At the DFT (r2SCAN) level, the Ag_Au defect in monoclinic YNiAu [No. 14] (1/8 substitution) shows an electronic density of states near the Fermi level (within about 0.4 eV) of 0.629 states/eV per atom.

According to AM05, Cu3AsSe4 [I-42m] has an electronic density of states near the Fermi level (within about 0.4 eV) of 0.388 states/eV per atom.

According to DFT (r2SCAN), the Pd_Ru defect (site 7 of 9) in trigonal Ru9Ir7 [No. 156] (3.7% Pd substitution) has an electronic density of states near the Fermi level (within about 0.4 eV) of 0.917 states/eV per atom.

According to hybrid DFT (HSE06), orthorhombic Y4BSeS2 [No. 65] has an electronic density of states near the Fermi level (within about 0.4 eV) of 0.219 states/eV per atom, a G_H of 62.92 GPa, a Young's modulus (Voigt–Reuss–Hill average) of 152.3 GPa, a maximum phonon frequency at Γ (simulation cell) of 460.3 1/cm, an Y4BSe3–Y4BS3 mixing energy (Cmmm endmembers as reference) of -22.13 meV atom⁻¹ and a VRH Poisson's ratio of 0.210.